Computed values

CsRbSrTe2O8 [R3m] | PBEsol (remark: doubtful) | mh* (harmonic average over directions) 6.828 mₑ
Sr2GeO4 (strontium orthogermanate) [Ama2] | vdW-DF-cx | computed bandgap 3.3 eV
NbRuCu [P63/mmc], in the NbRuIr lattice | HSE06 | density of states within about 0.2 eV of the Fermi energy 0.561 states/eV per atom
ScCoH6 [R-3m] | r2SCAN0 | computed bandgap 2.3 eV
PdCuZnAl [P4mm] | PBEsol | bulk resistivity at room temperature 7 micro-ohm cm
Rb2TaSCl5 [I4mm] | PBEsol (remark: doubtful) | electron band mass 1.52 mₑ
SnPb3SSe3 [Pmm2] | r2SCAN | enthalpy of formation -0.6 eV per atom
ordered Pd4Te0.5S0.5 [P-4], -2.4% (001) biaxial strain | r2SCAN | V/N 16 Å3/atom
Rb2NaInI4 [P2/m], -0.75% (100) biaxial strain | PET-OMAD-S+D3(BJ) (machine-learned potential) | V/N 39 Å3/atom
CuCoP [F-43m] | r2SCAN | enthalpy of formation -0.2 eV per atom
Ag2CdGeS2Te2 [Fmm2] | BEEF-vdW | enthalpy of formation -0.2 eV per atom
La4Al3PtGe4 [C2] | r2SCAN | enthalpy of formation -0.9 eV per atom
OsFeP4 [P2/m] | HSE06 | highest Γ-point phonon frequency of the simulation cell 527.0 cm-1
Sr3CaAg8 [Cm] | PBEsol | V/N 24 Å3/atom
SrRhSn [P4/nmm], +1% uniaxial strain along [110] | PBEsol | V/N 25 Å3/atom
Rb2HfCl6 (rubidium hafnium chloride) [P-3m1] | PET-OMat-S (machine-learned potential) | enthalpy of formation -2.2 eV per atom
HgInBr [F-43m] | B1WC | computed bandgap 1.5 eV
ordered Cd0.2Hg0.6Zn0.2S [R3m], at 2 gigapascals | HSE06 | V/N 24 Å3/atom
In4Al2AsPSb4 [C2] | HSE06 | shortest In–X distance (X in the first shell) 2.614 Å | maximum first-shell In–neighbour separation r_max 2.796 Å
Sn2PbSiO8 [Cmm2] | PET-OMAD-S (machine-learned potential) (remark: without LO-TO splitting) | highest phonon wavenumber at q = 0 (without LO–TO splitting) 746 cm-1
AlHf4N4 [I4/m], at 4 GPa | GAM | computed bandgap 0.0 eV
Au2Ag3 [C2/m] | HSE06 | computed bandgap 0.0 eV
RhCu2Ga [P4/mmm], +3% uniaxial strain along [110], other dimensions held | PBEsol (remark: without LO-TO splitting) | highest phonon wavenumber at q = 0 (without LO–TO splitting) 236 cm-1
NiZnGaAl [F-43m] | SevenNet-l3i5 (machine-learned potential) | enthalpy of formation -0.2 eV per atom